Simulation summary

## Ac$_{2}$BaO$_{4}$ (P6$_{3}$/mmc)
r²SCAN results
ρ: 8.02 g/cm^3
signed distance to the hull of all other phases (positive above): 32 meV per atom
cohesive energy: 6.24 eV/atom

## CsHgLiS$_{2}$ (I$\bar{4}$m2)
r²SCAN results
magnetic moment per atom: 0.00 μB/atom

## V3O5(OH) (Cm)
HSE06 results
magnetic moment per atom: 0.40 μB/atom

## Lu3Zn2P3S2 (R3m)
r2SCAN+rVV10 results
G-modulus: 49 GPa
elastic modulus: 124 GPa